First-principles data

a-InGaZnO₄ (cooling rate 3 K/ps) (quenched structure 2, no defects) was studied in r2SCAN ΔSCF (remark: such values missed their lab check; a learned potential made the glass), where its Δ[EB(O 1s) − EB(In 3d)] (mean binding energies, relative to crystalline In₂O₃) equals 0.17 eV, its offset of the mean oxygen 1s minus gallium 2p binding-energy difference from the crystalline beta-Ga₂O₃ value equals -0.30 eV and its Δ[EB(O 1s) − EB(Zn 2p)] (mean binding energies, relative to crystalline ZnO) equals -0.43 eV.